DFT results

At the r²SCAN+U level, AgMnF4 (P21/c) shows a modulus of elasticity in shear of 22 GPa and a modulus of elasticity in tension of 59 GPa.
At the DFT-r2SCAN level, In2Y4O (#139) shows an atomic volume of 25.2 Å^3/atom.